First-principles data

Compound	Space group	Method	Remark	Highest zone-center phonon frequency [cm-1]
La3Co3Sb	P63/m	GGA-PBEsol	without LO-TO splitting	266
Zr2Pt2Ga	C2/c	PET-MAD-S 1.6 (machine-learned potential)	without LO-TO splitting	244
SrZn2F6	C2/m	PET-MAD-S 1.6 (machine-learned potential)	without LO-TO splitting	469
MgSiPAs	Cc	GGA-PBEsol	without LO-TO splitting	471
Sc2Rh4ZnSn	R-3m	PET-OMat-S (machine-learned potential)	without LO-TO splitting	244
Ca6Pd2Ge	P-62m	MACE-MPA-0 (machine-learned potential)	without LO-TO splitting	209
Ta4NbGe3	I4/mcm	GGA-PBEsol	without LO-TO splitting	328
Sc3RuPd2	P4/mmm	PET-OMAD-S (machine-learned potential)	without LO-TO splitting	298
Ti2TaAl3	Cmmm	PET-OMAD-S (machine-learned potential)	without LO-TO splitting	312
K2LiScCl6	I4/m	MACE-MPA-0+D3(BJ) (machine-learned potential)	without LO-TO splitting	304
Zn5S2SeTe2	Cm	PET-MAD-S 1.6 (machine-learned potential)	without LO-TO splitting	304
Ba2Pt3	Cmce	PET-OMAD-S (machine-learned potential)	without LO-TO splitting	183
Pb3Sn2STe4	R3m	PET-OMat-S (machine-learned potential)	without LO-TO splitting	183
Pd4In3Al	P4/mmm	SevenNet-0 (machine-learned potential)	without LO-TO splitting	258
V3Ag2	I4/mmm	MACE-MPA-0 (machine-learned potential)	doubtful: it relaxed to a cell whose proportions differ from the given one's by over 8%; without LO-TO splitting	226
Na3LuCl6	R-3	GGA-PBEsol	without LO-TO splitting	275